the reaction HCOOH* → HCOO* + H* on Ru(0001) precovered with 1.3 (EtCp) per nm², 1.59 nm² cell by r2SCAN+rVV10//rev-vdW-DF2 (remark: the same calculation in rev-vdW-DF2 missed its lab check on clean surfaces' barriers; any barrier to entering the layer is left out) → energy of the transition state relative to the gas-phase reactant -0.78 eV
reaction MoCp(CO)2(NO)* → Mo(CO)2(NO)* + (Cp)* on Mo(110) precovered with 1.1 (Cp) per nm², 1.75 nm² cell by RPBE//rev-vdW-DF2 (remark: DFT didn't follow the whole path) → energy of the transition state relative to the gas-phase reactant -0.53 eV
the reaction SiH4* → SiH3* + H* on Si-terminated tetragonal MoSi2(112) precovered with 16.9 Si per nm², 1.24 nm² cell by optB88-vdW//rev-vdW-DF2 (remark: the same calculation in rev-vdW-DF2 missed its lab check on clean surfaces' barriers; the layer has a lower arrangement that the search missed; the surface itself rearranges; counts from the reactant's rearranged layer) → energy of the transition state relative to the gas-phase reactant 0.06 eV
N$_2$H$_4$* → NH$_2$NH* + H* on Ir(111) precovered with 7.8 F/nm², 1.03 nm² cell by r2SCAN+rVV10//rev-vdW-DF2 (remark: the same calculation in rev-vdW-DF2 missed its lab check on clean surfaces' barriers; the barrier may be too high, as the path starts above the reactants' lowest state; any barrier to entering the layer is left out) → energy of the transition state relative to the gas-phase reactant -2.38 eV
the reaction Al(C2H5)3* → Al(C2H5)2* + C2H5* on Al-terminated θ-CuAl2(001) precovered with 4.1 C2H5 per nm², 1.46 nm² cell by optB88-vdW//rev-vdW-DF2 (remark: the same calculation in rev-vdW-DF2 missed its lab check on clean surfaces' barriers; the layer rearranges into a higher form than its reference, and a lower one may exist; getting through the layer probably has a higher barrier) → energy of the transition state relative to the gas-phase reactant -0.56 eV
the reaction SiH3OC(CH3)(CHC(CH3)(O))* → SiH2OC(CH3)(CHC(CH3)(O))* + H* on Rh(111) by RPBE//rev-vdW-DF2 (remark: the path may rise further; the barrier may be far too high, as the path may not begin at the reactant's lowest pose; it probably has a faster way to split; only an estimate, as no saddle converged; a reactant or product has no intact minimum; further bonds break past the saddle) → energy of the transition state relative to the gas-phase reactant 0.32 eV
surface reaction CH$_3$C(CH$_3$)O(ads) → CH$_3$CCH$_3$(ads) + O(ads) on C49-TiSi$_2$(021) with Si termination (lattice parameters a < c < b) by RPBE//rev-vdW-DF2 → energy of the transition state relative to the gas-phase reactant 0.03 eV